Calculated properties

| crystal | space group | case | functional | remark | result |
|---|---|---|---|---|---|
| interstitial H in amorphous In-Ga oxide (In:Ga = 1:2) | - | 180-atom sample no. 6 | HISS | a learned potential made the glass; the activation energy is too high, to judge by measurements | long-range E$_m$ from the lowest-energy site in the +1 charge state 1.24 eV |
| freestanding AlN thin film with (11-20) orientation and 10 cation layers derived from the wurtzite structure (P63mc) | - | with 1 HCl taken up on each face per 27 Å² cell | one-shot HSE06 on r²SCAN+rVV10 orbitals and geometries | not checked against measurements; sensitive to the arrangement of H; the k-mesh can miss a band edge | mean ionization potential (IP) of the top and bottom surfaces 7.69 eV; mean electron affinity of the two faces 3.41 eV; theoretical energy band gap (counting any surface states) 4.28 eV |
| an isolated pair of neutral H and K atoms | - | lowest electronic state found, head-on collision, by centre-of-mass energy | scalar-relativistic LDA | not checked against measurements | closest-approach distance at 1000 eV 0.1303 angstrom; closest-approach distance at 3000 eV 0.0615 angstrom |
| a-InGaZnO$_4$ (low density, 5.24 g/cc) | - | O atom (bonded to 1 In, 2 Ga and 1 Zn; 2.87 Å from the defect) at an O vacancy holding one H (charge -1; as H on metal; the missing O was bonded to 2 In and 1 Ga; nearest metals In at 1.6 Å, In at 2.0 Å, In at 2.9 Å, In at 3.5 Å and Ga at 3.5 Å) | DFT (r2SCAN) | such values missed their lab check; a learned potential made the glass; metals trap two of the electrons, and in HSE06 such forms are almost never as stable as charge +1; the sign means little, as η is near 1 | NQCC C_Q for ¹⁷O 2.76 MHz; quadrupolar asymmetry parameter η$_Q$ 0.93 |
| a-SiO$_2$ | - | reaction Si-O + NH3 → Si-NH2 + H-O of one molecule with one Si-O bond, mean over 3 typical bonds | r²SCAN+rVV10 | this method missed its lab check on reaction energies; a learned potential made the glass | energy of the product minus that of the free molecule plus the empty glass 0.97 eV |
| OH adsorbed on an amorphous Si$_3$N$_4$ surface carrying 4.3 NH$_2$ and 4.3 NH groups per nm² | - | coverage 0.86 per nm², intact | r²SCAN+rVV10 | one small patch, and a learned potential made the glass; the surface is metastable, as it has a lower form; a bond of the surface opens | deformation energy of the surface 3.65 eV; distortion energy of the adsorbate, E$_{dist}$,ads 0.00 eV; interaction term of the adsorption energy, with adsorbate and surface in their deformed geometries -6.56 eV; dispersion component of the adsorption energy from the nonlocal correlation functional -0.12 eV; zero-point vibrational energy difference upon adsorption 0.16 eV; ω$_{max}$ of the adsorbate (harmonic) 3656 cm⁻¹ |
| Mo/Mo$_2$O$_5$/Mo via interface, bcc (110) on both sides, with ≈7 Å of melt-quenched Mo$_2$O$_5$ | - | the lowest in energy of 3 small samples, listed from the bottom up, close-packed rows parallel | DFT-PBEsol | the same calculation in r2SCAN missed its lab check; a learned potential made the glass; the film has reacted with the leads | lowest unrelaxed work of separation among the cuts 2.71 J/m²; relaxed work of separation at the weakest unrelaxed cut 1.39 J/m²; rigid work of separation between the lower Mo and the Mo$_2$O$_5$ 9.06 J/m²; rigid W$_{sep}$ between the Mo$_2$O$_5$ and the upper Mo 6.92 J/m² |
| gaseous SiBrI3 | - | name: bromotriiodosilane | ωB97M-V//ωB97X-D3(BJ) | not checked against measurements | IE_ad (rearranged cation structure) 9.24 eV; vertical first electron affinity 0.71 eV; adiabatic electron affinity 1.72 eV; first VDE of the corresponding monoanion 2.77 eV |
| Sn_4 cluster on Si(111):H with each top-layer Si atom bonded to one H | - | lowest form found, unreacted with the surface | rev-vdW-DF2 | the same calculation in r2SCAN+rVV10 missed its lab check; rests on an intact structure that is metastable against reacting with the surface; the program warned about an electronic state; the flat form isn't level | energy released per atom on forming the adsorbed cluster from free gas-phase atoms (positive if exothermic) 2.43 eV |
| adsorbed CH$_4$ on hydroxylated alpha-Al$_2$O$_3$(0001), 15.3 bridging OH/nm² | - | coverage 0.73 per nm², intact | r²SCAN+rVV10 | not checked against measurements | E$_{ads}$ (negative for stable adsorption) -0.17 eV |
| SiIOCH(CH$_2$N(CH$_3$)$_2$)(CH$_3$) adsorbed on the mixed Ni/Si-terminated NiSi(111) surface | - | - | rev-vdW-DF2 | - | O–Si bond length in the adsorbate 1.69 angstrom; Si–I bond length in the adsorbate 2.62 angstrom |
| antiparallel bilayer of MgCl2 on H-MoTe2 in AbA CbA stacking | - | sites lettered from the bottom, anions in capitals, strained to a common lattice | rev-vdW-DF2 | not checked against measurements | E$_v$ vs. top-surface vacuum level -4.941 eV; conduction band edge E$_c$ relative to the vacuum level on the upper side -3.881 eV |
| Al3Sc | Pm-3m | free-standing 0.8 nm diameter [100] nanowire, 12 atoms per repeat, as Al9Sc3 | PBEsol on rescaled r²SCAN geometries | not checked against measurements | energy per atom relative to the bulk crystal at 0 K 0.977 eV atom⁻¹; effective surface energy γ$_{eff}$ at 0 K (excess energy per nominal area) 1.84 J/m² |
| a 4-layer stack of WSe2 in AbA BaB AbA BaB stacking | - | sites lettered from the bottom, anions in capitals | rev-vdW-DF2 with spin-orbit coupling | not checked against measurements | V_2 − V_1 (mean electrostatic potential at each layer's atoms, layers numbered from the bottom) 9.3 mV; V_3 − V_2 (mean electrostatic potential at each layer's atoms, layers numbered from the bottom) 0.0 mV; V_4 − V_3 (mean electrostatic potential at each layer's atoms, layers numbered from the bottom) -9.3 mV |
| reaction of adsorbed Ti(NH$_3$)I$_2$ to give adsorbed Ti(NH$_2$)(HI)I on a slab of TiN(100) terminated by N/Ti | - | - | r²SCAN+rVV10//rev-vdW-DF2 | the same calculation in rev-vdW-DF2 missed its lab check; only an estimate, as no saddle converged; the top lies below the separated reactants or products | reaction barrier measured from the adsorbed reactant 1.19 eV |
| Ru_Si in tetragonal MoSi$_2$(110) (Mo/Si termination, site depth 2.3 Å) | - | - | RPBE on rescaled rev-vdW-DF2 geometries | the same calculation in rev-vdW-DF2 missed its lab check on pure metals | reaction energy ΔE for host + Ru(s) → Ru-substituted host + Si(s) 2.30 eV; segregation energy relative to the equivalent site 4.5 Å below the surface (negative if this site is favored) -0.77 eV |
| oxygen interstitial (O_i) in a-In-Ga-Zn-O with In:Ga:Zn = 3:2:1 | - | at a site where it rests at charge 0 as a peroxide ion, with O bonded to Ga at 1.94 Å, Ga at 2.00 Å, and O bonded to Zn at 1.97 Å, Zn at 2.35 Å | DD-PBE0 | a learned potential made the glass; not checked against measurements, and a related check on crystals missed; a single hole may be bound too weakly; one site in one model | (−1/0) thermodynamic transition level below the conduction band edge 1.07 eV; (−2/−1) thermodynamic transition level below the conduction band edge 1.38 eV; (−1/0) thermodynamic transition level above the valence band edge 2.32 eV; (−2/−1) thermodynamic transition level above the valence band edge 2.01 eV |
| the reaction CH3NC* → CH2NC* + H* on Al/Co-terminated CoAl(110) | - | - | RPBE//rev-vdW-DF2 | - | reaction barrier measured from the adsorbed reactant 1.34 eV |
| PdAl intermetallic | P2$_1$3 | point defect N$_{i}$ | LAK + defect scattering theory | not checked against measurements | residual resistivity per atomic percent in the dilute limit 53.2 μΩ cm per at.% |
| gas-phase oxidative addition of HCl to IrCl(CO)2 to form IrHCl2(CO)2 | - | - | ωB97X-D3(BJ) | - | reaction entropy ΔS$_r$ (298 K, 1 bar) -152.4 J/(mol K); zero-point energy correction to the reaction enthalpy 9.0 kJ mol⁻¹ |
| Ru(0001) with a quarter monolayer of atomic oxygen adsorbed at hcp hollows in a (2×2) arrangement | - | C atom (bonded to 2 N, and to O of the surface) of intact adsorbed 1,3-dimethylimidazol-2-ylidene, coverage 0.99 per nm² | r²SCAN+rVV10 | a bond of the surface opens | C–N bond length 1.43 angstrom; d(C–O_surf) 1.25 angstrom; perpendicular height above the outermost heavy atom of the adsorbate-free substrate 0.8 angstrom |
| gas-phase dissociative electron attachment e⁻ + SbH2(OEt) → SbH(OEt) + H⁻ | - | - | ωB97M-V//ωB97X-D3(BJ) | not checked against measurements | thermochemical threshold E$_{th}$(0 K) 1.97 eV |
| rutile TiO2 with 2 Al for Ti and 1 O vacancy in 8 formula units | - | lowest arrangement found, (110) film strained 50% of the way to the lattice of MoO2, space group Cm, the ideal rutile cell's axes a ≤ b | DFT (LDA) | not checked against measurements; the cell is polar, so this may be a frozen ferroelectric's response; undoped rutile TiO2 comes out much too soft; includes local shifts around the defects | ionic polarization calculated from formal charges 7.6 μC cm⁻² |
| Ge-Ge bond cleavage in Ge(GeH$_3$)$_2$(OH)-GeH$_3$ (a cluster model of germanium) by OH⁻ in aqueous solution | - | 3 further explicit waters, etchant at 1 mol/L, associative path | ωB97M-V/SMD//B3LYP-D4 | this method missed its lab check; the change with temperature is unreliable; ωB97M-V's barriers for Ge and SiGe are far above those from measured etch rates | ΔG‡ at 80 °C (maximum rise in G from the reactants or any prior minimum) 95.2 kJ mol⁻¹; log10 of the per-bond transition state theory rate in s⁻¹ at 80 °C in 1 M etchant -1.2 |
| Ru(cyclo[CCHCHCHCH])Cp adsorbed on Ru/Si-terminated CsCl-type RuSi(110) | - | - | rev-vdW-DF2 | - | q$_{ads}$ (Bader) -0.42 e; work-function difference between the surface with and without the adsorbate, one adsorbate per 1.7 nm² -0.71 eV; ω$_{max}$ of the adsorbate (harmonic) 3158 cm⁻¹ |
| Ir(111)-(2×2)-O (θ = 1/4, fcc sites) | - | Ta atom (in Cl4Ta; bonded to 4 Cl, and to O and 2 Ir of the surface) of reacted TaCl5 (split into Cl4Ta (on Ir and O) and Cl (on Ir)), coverage 0.98 per nm² | PBEsol ΔSCF on r²SCAN+rVV10 geometries | its lab check passed, but had no case like this; its calibration, in a metal, may not carry over; other products may be lower; less sure for a transition metal in a compound | Fermi-referenced Ta 4f7/2 XPS binding energy calibrated to a single measured peak 24.05 eV |
| free pair of neutral silicon and calcium atoms | - | lowest electronic state found, relative to the separate atoms | scalar-relativistic LDA | not checked against measurements | pair interaction energy at an interatomic distance of 1.6 Å 5.466 eV; pair interaction energy at an interatomic distance of 1.8 Å 2.027 eV; pair interaction energy at an interatomic distance of 2 Å 0.313 eV; pair interaction energy at an interatomic distance of 2.2 Å -0.903 eV; pair interaction energy at an interatomic distance of 2.4 Å -1.765 eV |
| ZnO | P63mc | slip by 1/3[-12-10] on (10-10), between atomic planes 0.93 Å apart, between its closer planes | HSE06 on r²SCAN geometries | not checked against measurements | unstable stacking-fault energy, also relaxed sideways 1489 mJ/m² |
| A-lanthanum oxide | - | point defect Zn$_{La}$, net spin 2 μB at charge +1 and 1 μB at charge 0 | hybrid DFT (HSE06) | the same atoms are lower as another defect; from an extrapolated curve; such barriers missed their lab check, and real ones can be far lower | classical activation energy for electron capture at charge +1, from the CC diagram 2.48 eV |
| reaction Ti(C2H5)CpCl2* + H* → TiCpCl2* + C2H6* on Al-terminated γ-TiAl(110) | - | - | harmonic transition-state theory on r²SCAN+rVV10//rev-vdW-DF2 | the same calculation in rev-vdW-DF2 missed its lab check on barriers; the barrier may be far too high, as the path may not begin at the reactant's lowest pose; the slab's lower magnetic state isn't used | lg(k$_f$/s⁻¹) at 200 °C, site-normalised, unit coverages -3.1; lg(k$_f$/s⁻¹) at 300 °C, site-normalised, unit coverages -0.2; lg(k$_f$/s⁻¹) at 400 °C, site-normalised, unit coverages 1.8 |
| amorphous oxide with a metal composition of In:Ga:Zn = 3:1:2 | - | In atom (bonded to 6 O at 2.09 to 2.32 Å), defect-free, quenched sample 7 | r²SCAN with semicore states | such values missed their lab check, which had only other elements; a learned potential made the glass | ¹¹⁵In quadrupole coupling C_Q (eQV_zz/h) 247 MHz |
| charge-compensated Gd/Ti co-doped polar orthorhombic Hf$_{0.5}$Zr$_{0.5}$O$_2$ (Pca2_1) with Gd on 12.5% and Ti on 6.25% of cation sites and vacancies on 3.12% of O sites | - | stress-free, one quasi-random Hf13Zr13Gd4Ti2O62 cell | hybrid DFT (HSE06) | not checked against measurements; the polar phase is strongly distorted; 4f levels left out | theoretical energy band gap (counting any defect levels) 4.68 eV |